## dissociation of adsorbed C2H6 into 2 adsorbed CH3 on Cu(111)
harmonic transition-state theory on RPBE//rev-vdW-DF2 results
remark: the reactant is unbound in this method, so this means little
log10 of the forward rate coefficient in s⁻¹ at 200 °C: -21.2
log10 of the forward rate coefficient in s⁻¹ at 300 °C: -15.5
log10 of the forward rate coefficient in s⁻¹ at 400 °C: -11.5

## antipolar orthorhombic Pbca ZrO2 with cation fractions of 3.12% gallium and 3.12% niobium, σ = 0, single SQS configuration, Zr30GaNbO64
PBEsol results
remark: not checked against measurements
relative energy with respect to the ferroelectric Pca2_1 phase: -6.8 meV per formula unit